Simulation summary

| crystal | symmetry | case | theory | remark | result | expt. |
|---|---|---|---|---|---|---|
| Pb4C3Sn | No. 215 | - | DFT (PBE) | - | a-axis length 5.781 Å; calculated density 8.454 g/cm³; mean nearest-neighbour distance 2.470 Å; average distance from Sn to its 4 nearest neighbors 2.766 Å | - |
| Pb3Zn4GeO8 | - | nanosheet | MACE-MPA-0 (machine-learned potential) | - | E_form -1.2 eV/atom | - |
| smithsonite (ZnCO3) | - | neutral oxygen self-interstitial, 40-atom cell, chemical potentials of the pure elements | DFT (PBEsol) | - | defect formation enthalpy ΔH_f 2.9 eV | - |
| W4S3O5 | No. 8 | - | r2SCAN+rVV10 | doubtful | electron effective mass 0.55 m_0 | - |
| Na3KSe2 | No. 12 | - | SevenNet-0 (machine-learned potential) | - | E_form -1.0 eV/atom | - |
| AlGaMgO4 | R3m | neutral Mg-on-Al antisite, 28-atom cell | DFT (PBEsol) | - | average outward displacement of the defect's nearest neighbors 0.133 Å; maximum host-atom displacement 0.169 Å | - |
| theta-Ga2Cu | No. 123 | platinum incorporated on the copper sublattice, 12.5% Pt-doped, under -0.75% (001) epitaxial strain | DFT (PBEsol) | - | a-axis length 2.788 Å; unit-cell edge length c 5.833 Å; ⟨d⟩ from the doped site to its 12 NNs 2.684 Å; ΔV/V (per-atom volumes) 0.788 % | - |
| ZnSe (110) surface | - | film 4.0 angstroms in thickness | DFT (PBE) | - | calculated minimum vertical band gap 2.443 eV | bulk ZnSe (F-43m): band gap 2.6 eV (0 K) |
| rock-salt ZrN | Fm-3m | S substituting for N, 1 in 16 | DFT (PBEsol) | - | electronic density of states near the Fermi level (within about 0.4 eV) 0.323 states/eV per atom | - |
| In3Ga3As5Sb | P3m1 | neutral Ga vacancy (site 2 of 3), 36-atom cell, from the pure elements | r2SCAN meta-GGA | - | defect formation enthalpy ΔH_f 1.4 eV | - |
| NiPt3Fe2 (001) surface | No. 10 | film 13.2 angstroms in thickness | DFT (PBE) | - | surface energy per unit area 1.8 J/m^2 | - |
| bcc Fe (111) surface | No. 229 | film 4.8 angstroms in thickness | DFT (PBEsol) | - | surface energy per unit area 3.2 J/m^2 | Fe (Im-3m): mean surface energy 2 J/m² (rounded value) |
| Zn5S4Te | No. 119 | - | DFT (PBE) | - | minimum optical phonon frequency ω_min at the Γ point (imaginary modes negative) 48.98 1/cm | - |
| Ni3S2 | - | (10-11) surface slab, ~12 Å thick, outermost Ni replaced by Mg | r2SCAN+rVV10 | - | calculated energy gap 0.0 eV | - |
| ZnMgCl4 | - | nanosheet | r2SCAN+D3(BJ) | - | E_vac − E_CBM 3.1 eV | - |
| PdHfSi (010) surface | No. 62 | film 7.7 angstroms in thickness | SevenNet-l3i5 (machine-learned potential) | - | surface energy per unit area 1.9 J/m^2 | - |